| Formula | System | Theory | Peak force opposing the fragment's departure [eV/Å] | Δz of the departing fragment at the maximum restoring force [Å] |
|---|---|---|---|---|
| reconstructed m-HfO2(001) (initially bare) with 0.9 per nm² of O→2 Br substitutions | recoil ejection of HfBr from the surface, kick along the outward normal to the group HfBr as a whole with ligands that it shared with its neighbours, which has 4 Hf-O and 1 Hf-Br bonds to the surface and whose Hf lies 1.93 Å below the highest atom, 1.06 nm² cell at 0 K, one trajectory after a recoil of 22.05 eV, the departing fragment being the kicked atoms with any ligands that hung on them, less any that have broken away | r²SCAN molecular dynamics | 5.91 | 1.55 |